Calculated properties

r2SCAN+U+rVV10 predicts that cubic manganese(II) chloride (No. 227) (temperature: 300) (remark: without scattering by spins) has a lattice thermal conductivity along the most conductive direction at 300 K (BTE, r2SCAN+U) of 2.76 W/mK, an orientation-averaged κ_ph at 300 K with all elements monoisotopic (Boltzmann transport, r2SCAN with a Hubbard U correction) of 2.78 W/mK, a κ_ph,a (300 K, r2SCAN+U BTE) of 2.76 W/mK, a b-axis κ_L at 300 K from the phonon BTE with r2SCAN+U of 2.76 W/mK and a phonon thermal conductivity in the c direction at 300 K from the BTE with r2SCAN+U force constants of 2.76 W/mK.

HSE06 gives orthorhombic sulfur dioxide (No. 41) a calculated minimum direct energy gap of 4.82 eV.